Calculated properties

With HSE06, we obtain for orthorhombic ordered Ge0.25Si0.75O2 (Immm) (uniaxial strain ∥ [010]: -4.5%, transverse dimensions constant) a calculated direct gap E_g,dir of 6.316 eV.
Calculations on SnGe3 (P-6m2) with MACE-MPA-0 (machine-learned potential) (remark: without LO-TO splitting) yield a highest-frequency Γ mode without LO–TO splitting of 251 cm⁻¹.
With PBE, we obtain for orthorhombic SnPbZr2O6 (Pmm2) (under uniaxial strain of -0.75% in the [010] direction) a distance from Zr to its farthest first-shell neighbor of 2.419 Å and a mean lateral strain ε_lat of 0.310 %.
With PBE+D3(BJ), we obtain for monoclinic ordered In0.75Ga0.25Se (Cm) a reciprocal of the direction-averaged inverse hole effective mass of 0.118 m_0, an isotropic shear modulus μ (Hill approximation) of 15.47 GPa, a modulus of elasticity (Hill average) of 39.13 GPa and a Poisson's ratio (Hill) of 0.265.